Computed values

optB88-vdW predicts that HfIr [P4/mmm] has a density of states within about 0.2 eV of the Fermi energy of 0.791 states/eV per atom and a Fermi velocity averaged over the Fermi surface of 4.854 10⁵ m/s.
HSE06+D3(BJ) predicts that PtNiS4 [P2/m] has a density of states within about 0.2 eV of the Fermi energy of 0.176 states/eV per atom.
DFT (PBEsol) predicts that copper gallium diselenide (CuGaSe2) [P3m1] has a density of states within about 0.2 eV of the Fermi energy of 0.179 states/eV per atom.
HSE06 hybrid DFT gives Nb4N2SnS [P-6m2] (at the lattice parameters of Nb4B2SnS) a density of states within about 0.2 eV of the Fermi energy of 0.615 states/eV per atom.